Q: What does r2SCAN give for an In atom (bonded to 5 O at 2.05 to 2.38 Å) in amorphous multicomponent oxide with In, Ga and Zn cations in a mole ratio of 2:1:1 (quenched structure 2, no defects) (remark: such values missed their lab check, which had only other elements; a learned potential made the glass)?
A: The ¹¹⁵In quadrupolar coupling constant C_Q is 148 MHz and the EFG asymmetry parameter η is 0.24.

Task: estimate the r2SCAN+rVV10 with HSE06 band edges result for $\mathrm{C_{i}}$ in 2H-tungsten diselenide (remark: a lower state may be missing).
Answer: lowest stable defect charge state -2 e

Q: What does PBEsol give for Pt$_2$Al (Pmma, no. 51) (r2SCAN-optimized geometry with lattice parameters b < c < a)?
A: The ballistic conductance per unit area across the (001) plane is 0.107 ×10¹⁵ S/m², the ballistic conductance per unit area across the (100) plane is 0.136 ×10¹⁵ S/m², the ballistic conductance per unit area across the (010) plane is 0.154 ×10¹⁵ S/m², the ballistic conductance per unit area across the (110) plane is 0.156 ×10¹⁵ S/m², the ballistic conductance per unit area across the (101) plane is 0.113 ×10¹⁵ S/m² and the ballistic conductance per unit area across the (011) plane is 0.147 ×10¹⁵ S/m².

Q: What does RPBE on r2SCAN+rVV10 geometries give for one Sn atom on free-standing monolayer h-BN with a four-atom hole (one N and its three neighbours) whose 6 rim atoms each carry one H (remark: not checked against measurements; assumes that the spin changes freely)?
A: The through-sheet diffusion barrier from where the atom lands is 2.03 eV.

Q: What does rev-vdW-DF2 give for Cl/Mo(111) adlayer system with atomic Cl (lateral cell area: 1.2 nm²)?
A: The electron work function at a surface coverage of 6.7 nm⁻² is 5.09 eV, the adsorbate Bader charge, averaged over the adlayer, at 6.7 adsorbates/nm² is -0.58 e, the electron work function at a surface coverage of 7.5 nm⁻² is 5.42 eV, the adsorbate Bader charge, averaged over the adlayer, at 7.5 adsorbates/nm² is -0.55 e, the electron work function at a surface coverage of 9.2 nm⁻² is 5.65 eV and the adsorbate Bader charge, averaged over the adlayer, at 9.2 adsorbates/nm² is -0.52 e.

Q: What does ωB97X-D3(BJ) give for gaseous [(LiI)2]⁺ (doublet, rearranged, cation of: lithium iodide dimer)?
A: The Hirshfeld charge per Li atom is 0.52 e, the Hirshfeld charge per I atom is -0.02 e, the Hirshfeld spin population on each Li atom is 0.01 and the Hirshfeld spin population on each I atom is 0.49.

Task: estimate the HSE06 on r2SCAN geometries result for an H atom (neighbours Ga at 1.60 Å (which has 3 O), Zn at 2.14 Å (4 O), Zn at 2.25 Å (3 O); nearest O at 2.59 and 2.68 Å) at an O vacancy holding one H (charge 0; as H on metal; the missing O was bonded to 1 Ga and 3 Zn; nearest metals Ga at 1.7 Å, Zn at 2.2 Å, Zn at 2.3 Å, Zn at 2.7 Å and Zn at 3.3 Å) in amorphous Ga-Zn oxide (Ga:Zn = 1:5) (remark: a learned potential made the glass; it may ionize in a larger cell; this form is never the stable one in HSE06).
Answer: s-orbital spin population in the atom's PAW sphere 0.002 electrons

Task: estimate the rev-vdW-DF2 result for N(CH$_3$)$_2$-covered Al/Co-terminated CoAl(110) (lateral cell area: 0.91 nm²) (remark: a forced packing, past saturation).
Answer: electron work function at a surface coverage of 6.6 nm⁻² 3.48 eV and adsorbate Bader charge, averaged over the adlayer, at 6.6 adsorbates/nm² -0.69 e